Calculated properties

With r2SCAN, we obtain for Hf6CuGa2 (space group P-62m, hexagonal) a calculated band gap of 0.00 eV.